Simulation summary

Bi₄Pt₄Ti₃ (I4̄2m), (100) plane strained biaxially by +2%, remaining dimensions unchanged | LDA | calculated VBM–CBM gap 0.20 eV
LiNa₅SbAs (R3m) | r2SCAN | calculated VBM–CBM gap 0.52 eV
SnHgAu₂S₂Te₂ (Fmm2), at the lattice parameters of Ag₂HgSnS₂Te₂ | PBEsol | calculated VBM–CBM gap 0.00 eV
Al₂Au₂GeO₆ (C2/m) | HSE06 | calculated VBM–CBM gap 1.94 eV
Mn2Al3Ga3 (C222), -2.4% biaxial strain in the (001) plane | HSE06 | calculated VBM–CBM gap 0.00 eV
Ca₂TlKBr₆ (R3) | HSE06 | calculated VBM–CBM gap 5.09 eV
KRbC₂O₂ (Cmcm) | DD-r2SCANH | calculated VBM–CBM gap 5.17 eV
C₂₀H₂₈S₄ (P1̄) | DD-PBE0 | calculated VBM–CBM gap 3.66 eV
GaInPAs (Pmm2), biaxial ε∥ = +1.6%, (001) plane | GLLB-SC | calculated VBM–CBM gap 0.76 eV
AgIn2F7 (R-3m), -1.5% uniaxial strain along [0001] | LMBJ | calculated VBM–CBM gap 3.13 eV
In₂Lu₆O (Fm3̄m) | PBEsol | calculated VBM–CBM gap 0.00 eV
C6H18Cr2N12 (R-3), at 1 GPa | PBEsol+SOC | calculated VBM–CBM gap 1.54 eV
BST 50/50 (Cm) | TPSS | calculated VBM–CBM gap 2.27 eV [expt.: Ba0.5Sr0.5TiO3 (alloy, Pm-3m): optical gap = 3.05 eV (film, spin-coated at 5500 rpm on Si(100), annealed 850 C, reflectance Tauc plot)]
InSb₃S₃Te₃ (Pm) | r2SCAN+D3(BJ) | calculated VBM–CBM gap 0.26 eV
InLiCs₂Cl₆ (Fm3̄m) | r2SCANh | calculated VBM–CBM gap 4.34 eV
SnAg₂MgSe₄ (I4̄2m), biaxial ε∥ = -0.75%, (110) plane | HSE06 | calculated VBM–CBM gap 1.07 eV